First-principles data

- Co2PtNi (space group #123), neutral Co on the Ni site (Co_{Ni}), 32-atom supercell: r2SCAN+rVV10 mean density of states in a window of roughly ±0.4 eV centred on EF 0.817 states/eV per atom, electron spin polarization in an energy window around EF -66.35 %, net magnetic moment of the simulation cell (spin only) 41.99 μ_B, largest atomic spin magnetic moment 2.085 μ_B
- Nb4W3Mo4 (space group #12), (110) surface plane, film 4.4 angstroms in thickness: PBEsol mean density of states in a window of roughly ±0.2 eV centred on EF 1.169 states/eV per atom
- ferroelectric LiTaO3 (space group R3c), Bi substituting for Li, 12.5% Bi: r2SCAN (remark: doubtful: the moment doesn't fit the electron count, so bands are partly filled on this k-mesh) calculated widest gap in the density of states around EF 3.356 eV, calculated electronic gap between occupied and empty levels 0.000 eV; vs expt.: undoped LiTaO3 (R3c): band gap = 4.7 eV
- La3Pd (space group #62), (100) surface plane, film 7.2 angstroms in thickness: r2SCAN+SOC WF 2.85 eV
- LaHf2Ir2 (space group #139): PBEsol E_form -0.76 eV/atom
- Hf4TiC2N3 (space group #71), P atom occupying a C lattice site (P_{C}), substitution level 1/6: r2SCAN+SOC (remark: doubtful: it includes the strain energy of another functional's geometry) substitution energy E_sub 1.91 eV
- Al2Ga2Se4TeS (space group #1): PBEsol+D3(BJ) calculated bandgap 1.67 eV
- Ba2SrAu3Zn6Ga3 (space group #42): HISS calculated bandgap 0.00 eV
- TiVMoCo (space group #216), (110) surface plane, film 6.3 angstroms in thickness: HISS (remark: doubtful: it includes the strain energy of another functional's geometry) surface formation energy 3.14 J m⁻²
- Sr4SiGeO8 (space group Cmmm): N12 effective mass of electrons 0.47 m_e
- LaCrAs2, (11-20)-cut slab, thickness t ≈ 8 Å (ordered-cell indices): mBEEF calculated bandgap 0.00 eV
- TiVO4 (space group #12), (001) surface plane, film 18.5 angstroms in thickness: PBEsol WF 5.50 eV
- RhPt2Zn4 (space group #139): vdW-DF3-opt1 E_form -0.44 eV/atom
- Ti2TaBi (space group P4/mmm), (110) surface, 4.9 Å film: HSE06 (remark: doubtful: it includes the strain energy of another functional's geometry) surface formation energy 1.36 J m⁻²
- Pb5Sn2Se2Te5 (space group #8), Ge atom occupying a Sn lattice site (Ge_{Sn}) (next to 3 Se and 3 Te), substitution level 1/6: HSE06 (remark: doubtful: it includes the strain energy of another functional's geometry) substitution energy E_sub 0.65 eV
- V8Au (space group #139), (100) surface plane, film 4.4 angstroms in thickness: HSE06 mean density of states in a window of roughly ±0.2 eV centred on EF 0.654 states/eV per atom